{"compound": "LaRh2CoGa4", "space_group": "R-3m", "system": "(11-20) surface, 6.2 Å film", "method": "r2SCAN meta-GGA", "workfunction [eV]": 4.09}